DFT results

Within r2SCAN meta-GGA, HfVB4 (Immm) is found to have a colour CIELAB (L*) of 76, a colour CIELAB (a*) of 2, a colour CIELAB (b*) of 5 and a colour CIELAB (C*) of 5.
Ti$_{2}$MoFe$_{5}$B$_{2}$ (P4/mbm) was studied in r2SCAN meta-GGA, where its colour CIELAB (L*) equals 83, its colour CIELAB (a*) equals -1, its colour CIELAB (b*) equals 1 and its colour CIELAB (C*) equals 1.
Mo$_{3}$Al$_{2}$Ge$_{4}$ (C2) was studied in r2SCAN meta-GGA, where its colour CIELAB (L*) equals 76, its colour CIELAB (a*) equals -1, its colour CIELAB (b*) equals -1 and its colour CIELAB (C*) equals 1.
CrCoNiGa (F$\bar{4}$3m) was studied in r2SCAN meta-GGA, where its colour CIELAB (L*) equals 81, its colour CIELAB (a*) equals -5, its colour CIELAB (b*) equals 8 and its colour CIELAB (C*) equals 9.
NbRuGe (P$\bar{6}$2m) was studied in r2SCAN meta-GGA, where its colour CIELAB (L*) equals 82, its colour CIELAB (a*) equals -3, its colour CIELAB (b*) equals 4 and its colour CIELAB (C*) equals 5.
Ti$_{6}$CN$_{2}$ (P4$_{2}$/mnm) was studied in r2SCAN meta-GGA, where its colour CIELAB (L*) equals 74, its colour CIELAB (a*) equals -1, its colour CIELAB (b*) equals 1 and its colour CIELAB (C*) equals 1.
PdAuSn$_{2}$ (P$\bar{3}$m1) was studied in r2SCAN meta-GGA, where its colour CIELAB (L*) equals 89, its colour CIELAB (a*) equals -3, its colour CIELAB (b*) equals 6 and its colour CIELAB (C*) equals 6.
Ta$_{2}$IrGa$_{3}$ (P6$_{3}$/mmc) was studied in r2SCAN meta-GGA, where its colour CIELAB (L*) equals 74, its colour CIELAB (a*) equals 2, its colour CIELAB (b*) equals -1 and its colour CIELAB (C*) equals 2.
Y$_{5}$Rh$_{6}$In (Immm) was studied in r2SCAN meta-GGA, where its colour CIELAB (L*) equals 72, its colour CIELAB (a*) equals 5, its colour CIELAB (b*) equals 11 and its colour CIELAB (C*) equals 12.
Within r2SCAN meta-GGA, Zr4N5 (C2/m) is found to have a colour CIELAB (L*) of 50, a colour CIELAB (a*) of 7, a colour CIELAB (b*) of -16 and a colour CIELAB (C*) of 17.
Within r2SCAN meta-GGA, Ti$_{2}$NiRu (P4/mmm) is found to have a colour CIELAB (L*) of 76, a colour CIELAB (a*) of 3, a colour CIELAB (b*) of 0.00 and a colour CIELAB (C*) of 3.
Ti$_{4}$CuC$_{2}$S (P$\bar{6}$m2) was studied in r2SCAN meta-GGA, where its colour CIELAB (L*) equals 72, its colour CIELAB (a*) equals 4, its colour CIELAB (b*) equals -3 and its colour CIELAB (C*) equals 5.
Within r2SCAN meta-GGA, Ba2Ca2Zn (I4/mmm) is found to have a colour CIELAB (L*) of 81, a colour CIELAB (a*) of 5, a colour CIELAB (b*) of 10 and a colour CIELAB (C*) of 11.
Within r2SCAN meta-GGA, ZrPd$_{3}$Zn$_{2}$ (P$\bar{3}$m1) is found to have a colour CIELAB (L*) of 72, a colour CIELAB (a*) of 0.00, a colour CIELAB (b*) of 3 and a colour CIELAB (C*) of 3.
CaLaCu$_{10}$ (Pmmm) was studied in r2SCAN meta-GGA, where its colour CIELAB (L*) equals 81, its colour CIELAB (a*) equals 3, its colour CIELAB (b*) equals 7 and its colour CIELAB (C*) equals 7.
Within r2SCAN meta-GGA, ordered ScSb$_{0.2}$As$_{0.8}$ (I4/m) is found to have a colour CIELAB (L*) of 71, a colour CIELAB (a*) of 1, a colour CIELAB (b*) of 1 and a colour CIELAB (C*) of 1.
Mg5Ga4Al4 (I4/m) was studied in r2SCAN meta-GGA, where its colour CIELAB (L*) equals 89, its colour CIELAB (a*) equals -2, its colour CIELAB (b*) equals -2 and its colour CIELAB (C*) equals 3.
HfZrSnC (P63mc) was studied in r2SCAN meta-GGA, where its colour CIELAB (L*) equals 75, its colour CIELAB (a*) equals 0.00, its colour CIELAB (b*) equals -2 and its colour CIELAB (C*) equals 2.
Within r2SCAN meta-GGA, Cu5Au6Ga (P2/m) is found to have a colour CIELAB (L*) of 85, a colour CIELAB (a*) of 3, a colour CIELAB (b*) of 13 and a colour CIELAB (C*) of 13.
Within r2SCAN meta-GGA, ScZrC (P2$_{1}$/c) is found to have a colour CIELAB (L*) of 66, a colour CIELAB (a*) of 2, a colour CIELAB (b*) of 7 and a colour CIELAB (C*) of 7.
Within r2SCAN meta-GGA, Ti6CuC4 (Cmcm) is found to have a colour CIELAB (L*) of 72, a colour CIELAB (a*) of 1, a colour CIELAB (b*) of -3 and a colour CIELAB (C*) of 3.
Within r²SCAN+rVV10, vanadium disulfide (P6$_{3}$mc) is found to have a colour CIELAB (L*) of 72, a colour CIELAB (a*) of -3, a colour CIELAB (b*) of 15 and a colour CIELAB (C*) of 15.
Mg5Pd6Pt (Immm) was studied in r2SCAN meta-GGA, where its colour CIELAB (L*) equals 82, its colour CIELAB (a*) equals 1, its colour CIELAB (b*) equals 4 and its colour CIELAB (C*) equals 4.
Within r2SCAN meta-GGA, BaZn$_{3}$F$_{9}$ (P6/mmm) is found to have a colour CIELAB (L*) of 14, a colour CIELAB (a*) of 0.00, a colour CIELAB (b*) of -4 and a colour CIELAB (C*) of 4.